DFT results

Q: What does DFT (r2SCAN) give for CdGeIn2N4 (Pc, No. 7)?
A: The mass density is 6.81 g/cm^3, the energy relative to the most stable decomposition products is 19 meV atom⁻¹ and the energy of cohesion is 3.70 eV/atom.

Task: estimate the DFT (r2SCAN) result for B12Li5Si3 (I-4m2, No. 119).
Answer: mass density 1.79 g/cm^3, energy relative to the most stable decomposition products 86 meV atom⁻¹, energy of cohesion 4.97 eV/atom and density of states at the Fermi level 0.06 per eV per atom

Q: What does r²SCAN+rVV10 give for Ge4Se5Zn (R3m, No. 160)?
A: The mass density is 5.36 g/cm^3, the energy relative to the most stable decomposition products is 75 meV atom⁻¹ and the energy of cohesion is 3.42 eV/atom.

Q: What does DFT (r2SCAN) give for Al6ClFK4O24Si6Tl4 (P23, No. 195)?
A: The mass density is 3.60 g/cm^3, the energy relative to the most stable decomposition products is 26 meV atom⁻¹ and the energy of cohesion is 5.64 eV/atom.

Q: What does DFT (r2SCAN) give for BaSi2 (P6/mmm)?
A: The mass density is 4.26 g/cm^3, the energy relative to the most stable decomposition products is 65 meV atom⁻¹, the energy of cohesion is 4.18 eV/atom and the density of states at the Fermi level is 0.61 per eV per atom.
In experiments on BaSi2 (orthorhombic BaSi2 type, Pnma), the density is 3.68 g/cm³.

Task: estimate the DFT (r2SCAN) result for KPdF5 (P212121).
Answer: mass density 3.97 g/cm^3, energy relative to the most stable decomposition products -29 meV atom⁻¹ and energy of cohesion 3.35 eV/atom

Task: estimate the DFT (r2SCAN) result for GeOTi3 (Cmcm, No. 63).
Answer: mass density 5.79 g/cm^3, energy of cohesion 5.70 eV/atom and density of states at the Fermi level 0.462 per eV per atom

Task: estimate the DFT (r2SCAN) result for CCl3Sc3 (I4132, No. 214).
Answer: mass density 3.36 g/cm^3, energy relative to the most stable decomposition products 7 meV atom⁻¹, energy of cohesion 5.16 eV/atom and density of states at the Fermi level 0.33 per eV per atom

Q: What does r²SCAN+rVV10 give for Al2CdSb4Sn (I-4, No. 82)?
A: The mass density is 5.08 g/cm^3, the energy relative to the most stable decomposition products is 9 meV atom⁻¹ and the energy of cohesion is 3.07 eV/atom.

Task: estimate the DFT (r2SCAN) result for B2NbTa2 (Cmmm, No. 65).
Answer: mass density 12.43 g/cm^3, energy relative to the most stable decomposition products 58 meV atom⁻¹, energy of cohesion 7.62 eV/atom and density of states at the Fermi level 0.39 per eV per atom

Q: What does r²SCAN+U give for B2MgMnO6 (R-3, No. 148)?
A: The mass density is 3.75 g/cm^3 and the energy relative to the most stable decomposition products is 8 meV atom⁻¹.

Q: What does DFT (r2SCAN) give for 2H-LiNbSe2 (P63/mmc)?
A: The mass density is 5.87 g/cm^3, the energy relative to the most stable decomposition products is -28 meV atom⁻¹ and the energy of cohesion is 4.51 eV/atom.

Q: What does DFT-PBEsol give for ThSi2-type Si2Y (I41/amd, No. 141)?
A: The mass density is 4.30 g/cm^3, the energy relative to the most stable decomposition products is 67 meV atom⁻¹ and the density of states at the Fermi level is 0.45 per eV per atom.
When it is measured, the density is 4.39 g/cm³ (tetragonal, theoretical density).

Q: What does DFT (r2SCAN) give for chalcopyrite CdP2Sn?
A: The mass density is 4.77 g/cm^3, the energy relative to the most stable decomposition products is -26 meV atom⁻¹ and the energy of cohesion is 2.95 eV/atom.
Measurements on CdP2Sn (I-42d) find a density of 4.853 g/cm³ (chalcopyrite, X-ray).

Q: What does r²SCAN+U give for Cu5O4Tl3 (P21/c, No. 14)?
A: The mass density is 7.60 g/cm^3 and the energy relative to the most stable decomposition products is 33 meV atom⁻¹.

Q: What does r²SCAN+rVV10 give for AsCuLa (P63/mmc, No. 194)?
A: The mass density is 7.24 g/cm^3, the energy relative to the most stable decomposition products is 146 meV atom⁻¹, the energy of cohesion is 4.88 eV/atom and the density of states at the Fermi level is 0.78 per eV per atom.

Task: estimate the r²SCAN+rVV10 result for NaNbTe2 (P63/mmc, No. 194).
Answer: mass density 6.15 g/cm^3 and energy of cohesion 3.99 eV/atom

Task: estimate the DFT (r2SCAN) result for FrH (P63/mmc).
Answer: mass density 4.48 g/cm^3 and energy relative to the most stable decomposition products 40 meV atom⁻¹

Task: estimate the DFT (r2SCAN) result for OsB (P-6m2).
Answer: mass density 16.18 g/cm^3, energy relative to the most stable decomposition products -16 meV atom⁻¹, energy of cohesion 7.42 eV/atom and density of states at the Fermi level 0.24 per eV per atom

Q: What does DFT (r2SCAN) give for AlGa2Li (P4/mmm, No. 123)?
A: The mass density is 4.58 g/cm^3, the energy relative to the most stable decomposition products is 73 meV atom⁻¹, the energy of cohesion is 2.86 eV/atom and the density of states at the Fermi level is 0.28 per eV per atom.

Q: What does DFT (r2SCAN) give for BaNPSr2 (P63/mmc, No. 194)?
A: The mass density is 4.39 g/cm^3, the energy relative to the most stable decomposition products is 48 meV atom⁻¹ and the energy of cohesion is 3.72 eV/atom.

Q: What does r²SCAN+rVV10 give for Mg5Hg3Se16 (R-3)?
A: The mass density is 5.88 g/cm^3 and the energy of cohesion is 2.92 eV/atom.

Task: estimate the r²SCAN+rVV10 result for BaInNbO6Ti (R3m, No. 160).
Answer: mass density 6.16 g/cm^3, energy relative to the most stable decomposition products 123 meV atom⁻¹ and energy of cohesion 6.21 eV/atom

Q: What does r²SCAN+rVV10 give for KAgZnTe2 (Pnma)?
A: The mass density is 5.47 g/cm^3, the energy relative to the most stable decomposition products is 21 meV atom⁻¹ and the energy of cohesion is 2.80 eV/atom.

Q: What does DFT (r2SCAN) give for BGeLaO5 stillwellite (P31, No. 144)?
A: The mass density is 5.15 g/cm^3, the energy relative to the most stable decomposition products is -5 meV atom⁻¹ and the energy of cohesion is 6.30 eV/atom.

Q: What does DFT (r2SCAN) give for AlN (P6122, No. 178)?
A: The mass density is 2.11 g/cm^3, the energy relative to the most stable decomposition products is 746 meV atom⁻¹ and the energy of cohesion is 5.08 eV/atom.
Experimentally, AlN (P63mc) has a density of 3.3 g/cm³ (ceramic, AlN > 97%) and a cohesive energy of 5.76 eV per atom (heats of formation).

Task: estimate the rev-vdW-DF2 result for Be2B3C2N7 (P1).
Answer: mass density 2.28 g/cm^3 and energy relative to the most stable decomposition products 1 meV atom⁻¹

Q: What does r²SCAN+rVV10 give for Ta5Sn2Ge (I4/mcm)?
A: The mass density is 13.73 g/cm^3, the energy relative to the most stable decomposition products is 192 meV atom⁻¹, the energy of cohesion is 6.54 eV/atom and the density of states at the Fermi level is 0.37 per eV per atom.

Q: What does r²SCAN+rVV10 give for GaIn3LiP3STe (C2, No. 5)?
A: The mass density is 4.50 g/cm^3, the energy relative to the most stable decomposition products is 31 meV atom⁻¹ and the energy of cohesion is 3.47 eV/atom.

Task: estimate the DFT (r2SCAN) result for AlInMgO8Zn4 (Pm, No. 6).
Answer: mass density 5.35 g/cm^3, energy relative to the most stable decomposition products 20 meV atom⁻¹ and energy of cohesion 4.55 eV/atom

Task: estimate the DFT (r2SCAN) result for Na4RuSi (P4/nmm, No. 129).
Answer: mass density 2.12 g/cm^3, energy relative to the most stable decomposition products 62 meV atom⁻¹, energy of cohesion 2.70 eV/atom and density of states at the Fermi level 0.45 per eV per atom

Task: estimate the r²SCAN+rVV10 result for SbAsO4 (P21/m).
Answer: mass density 4.94 g/cm^3, energy relative to the most stable decomposition products 30 meV atom⁻¹ and energy of cohesion 4.29 eV/atom